First-principles data

compound, space group, theory, reflectance (450 nm) [%], reflectance (550 nm) [%], reflectance (633 nm) [%], reflectance (650 nm) [%]
TaNb2W2Mo4, C2/m, DFT (r2SCAN), 58, 57, 60, 61
MnRh4Al3, Pmmm, DFT (r2SCAN), 46, 49, 51, 51
Mg14CuGa, P-6m2, DFT (r2SCAN), 88, 89, 88, 88
CaNi2Si2, I4/mmm, DFT (r2SCAN), 37, 41, 51, 53
Ti6CoNi2, Amm2, DFT (r2SCAN), 55, 52, 52, 51
Ba2Rh4BiSb3, P-4m2, DFT (r2SCAN), 36, 47, 48, 49
MgZn2Ga3, R-3m, DFT (r2SCAN), 83, 85, 85, 85
Pt8Sn, I4/mmm, DFT (r2SCAN), 60, 64, 67, 67
LaPdAg2, Cmcm, DFT (r2SCAN), 44, 48, 56, 57
Sr2PdPt3Sb4, P-4m2, DFT (r2SCAN), 34, 43, 53, 55
La3Ni2Cu2Si4, Immm, DFT (r2SCAN), 41, 42, 42, 42
Mg5RhAu6, Immm, DFT (r2SCAN), 71, 70, 70, 71
La12Ni6Al, Im-3, DFT (r2SCAN), 53, 57, 60, 61
SrSc4Au5, P4/mmm, DFT (r2SCAN), 33, 34, 48, 50
UNi2Al3, P6/mmm, DFT (r2SCAN), 46, 51, 54, 53
Hf5RuZn4, P4/mmm, DFT (r2SCAN), 53, 56, 58, 58
Ti4WRu5, P4/mmm, DFT (r2SCAN), 62, 58, 57, 57
VFeRuGa, F-43m, DFT (r2SCAN), 67, 64, 65, 65
Ca2GaN, P21/m, DFT (r2SCAN), 33, 34, 36, 38
Mg2Cu6As5, I4/mmm, DFT (r2SCAN), 43, 44, 48, 49
Zr2NbGe, P4/mmm, DFT (r2SCAN), 55, 54, 54, 54
MoFe4Cu, F-43m, DFT (r2SCAN), 59, 56, 58, 58
CoPd2Al3, P4/mmm, DFT (r2SCAN), 29, 37, 53, 57
CaLaSn, P4/nmm, DFT (r2SCAN), 52, 44, 45, 45